Computed values

Crystal, Symmetry, Case, Method, Remark, Result, experimental value
orthorhombic Fe3GaO6 (iron gallium oxide), No. 33, -, r2SCAN+U, -, shear modulus G 68 GPa; modulus of elasticity in tension 182 GPa, -
monoclinic SrCr3Si (strontium chromium silicide), No. 11, -, r2SCAN, -, average volume per atom 19.7 Å3/atom, -
spinel CdIn2S4, -, -, r2SCAN, -, crystallographic density Dx 4.80 g/cm3; energy above the convex hull of competing phases -35 meV atom⁻¹; cohesive energy per atom 3.34 eV atom⁻¹, "density 4.85 g/cm³ (cadmoindite, given as specific gravity)"
trigonal MnFeSc2O6 (manganese iron scandium oxide), No. 157, -, r2SCAN+U, the magnetic order is undecided, magnetic moment per atom 0.03 μ_B/atom, -
tetragonal NbCo2Pt intermetallic, No. 139, -, r2SCAN, -, crystallographic density Dx 12.16 g/cm3; energy above the convex hull of competing phases 119 meV atom⁻¹; cohesive energy per atom 5.63 eV atom⁻¹; DOS at EF 0.53 per eV per atom, -
orthorhombic BaC2 (barium carbide), No. 65, -, r2SCAN, -, average volume per atom 19.6 Å3/atom, -
HfCO4, P-1, -, r2SCAN+rVV10, -, E_f -2.58 eV atom⁻¹, -
trigonal HgPd3Te4 (mercury palladium telluride), No. 164, (0001) face, r2SCAN+rVV10, -, work function 4.85 eV, -
orthorhombic V2ZnSn2 intermetallic, No. 57, -, r2SCAN, -, largest atomic magnetic moment 1.89 μ_B; volume magnetization μ0M 0.00 T; magnitude of the spin polarisation of the Fermi-level density of states 0.00 %, -
Li3Cu2Mg2Cr3O10, C2/m, -, r2SCAN+U, -, average volume per atom 9.1 Å3/atom, -
orthorhombic MgPNS2, No. 33, -, r2SCAN+rVV10, -, magnetic moment per atom 0.00 μ_B/atom, -
ZrO2, I4/mmm, (110) surface, r2SCAN, -, VBM depth below vacuum 6.68 eV, -
monoclinic VSeF2, No. 4, -, r2SCAN+U+rVV10, -, calculated E_gap 0.06 eV, -
orthorhombic SrZnNiO3 (strontium zinc nickel oxide), No. 59, -, r2SCAN+U, -, crystallographic density Dx 6.04 g/cm3; energy above the convex hull of competing phases 68 meV atom⁻¹, -
V2CrAl, F-43m, -, r2SCAN, -, average volume per atom 14.2 Å3/atom, -
tetragonal Fe2Co4NiBe intermetallic, No. 123, (101) face, r2SCAN, -, surface energy per unit area 2.71 J/m², -